- amorphous SiO2 with 4.1 OH per nm², reaction [CH3O3S]* + Hf(NMe2)4 → NMe2* + [CH3O3S]Hf(NMe2)3 (Hf(NMe2)4 = tetrakis(dimethylamido)hafnium) at a full inhibitor layer of methanesulfonic acid (bound by MeSO3H + OH* → CH3SO3* + H2O; 3.4 per nm²), 1.45 nm² cell, gas at 10 Pa: transition-state theory on ωB97M-V//r2SCAN+rVV10 (remark: not checked against measurements; an unconfirmed saddle; one patch of a glass that a learned potential made; the slab has a lower form; with estimated vibrations) Arrhenius activation energy at 250 °C, relative to the adsorbed state 0.61 eV, log10 of the rate constant from the adsorbed state in s⁻¹ at 250 °C 7.2, base-10 logarithm of the reverse rate coefficient in s⁻¹ at 250 °C -0.3, log10 of the reaction probability at 250 °C -6.2